formula	system	theory	remark	result
Ga2O3 in the amorphous phase	metal with the most spin at interstitial H (charge 0; with a neutral H atom or a hole on O)	r2SCAN	not checked against measurements; a learned potential made the glass; this method's Ga and In couplings were 30 to 70% too small in two measured radicals; the isotropic part lacks core polarization; such forms are almost never the stable ones; some sites aren't minima in HSE06; some sites ionize in HSE06	isotropic ⁶⁹Ga hyperfine coupling (mean over 7 sites where that is Ga) -54.0 MHz; isotropic ⁶⁹Ga hyperfine coupling (lowest of 7 sites where that is Ga) -198 MHz; isotropic ⁶⁹Ga hyperfine coupling (highest of 7 sites where that is Ga) 147 MHz; scatter (1σ) of the isotropic ⁶⁹Ga hyperfine coupling (over 7 sites where that is Ga) 120 MHz
InGaZnO4 in the amorphous phase	Ga atom (neighbours O at 1.78, 1.81 and 1.90 Å; nearest metal Zn at 2.77 Å; 1.73 Å from the defect) with the most spin in its sphere at an O vacancy (charge +1; the missing O was bonded to 2 Ga and 1 Zn; nearest metals Ga at 1.7 Å, Ga at 1.8 Å, Zn at 2.0 Å, In at 3.7 Å and Zn at 3.8 Å)	HSE06 on r2SCAN geometries	not checked against measurements; a learned potential made the glass; this method's Ga and In couplings were 30 to 70% too small in two measured radicals; the isotropic part lacks core polarization; this form is never the stable one in HSE06	isotropic hyperfine parameter for ⁶⁹Ga 1114 MHz; principal value of A(⁶⁹Ga) with the smallest magnitude 1058 MHz; principal value of A(⁶⁹Ga) with the second-largest magnitude 1060 MHz; largest-magnitude ⁶⁹Ga A-tensor principal component 1223 MHz
amorphous Ga-Zn-O with Ga:Zn = 5:1	Ga atom (neighbours O at 1.81, 1.83 and 1.86 Å; nearest metal Ga at 2.76 Å; 1.86 Å from the defect) at an O vacancy (charge +1; the missing O was bonded to 3 Ga; nearest metals Ga at 1.5 Å, Ga at 1.9 Å, Ga at 2.2 Å, Ga at 3.2 Å and Ga at 3.6 Å)	r2SCAN	not checked against measurements; a learned potential made the glass; this method's Ga and In couplings were 30 to 70% too small in two measured radicals; the isotropic part lacks core polarization; this form is never the stable one in HSE06	isotropic hyperfine parameter for ⁶⁹Ga 934 MHz; principal value of A(⁶⁹Ga) with the smallest magnitude 876 MHz; principal value of A(⁶⁹Ga) with the second-largest magnitude 882 MHz; largest-magnitude ⁶⁹Ga A-tensor principal component 1044 MHz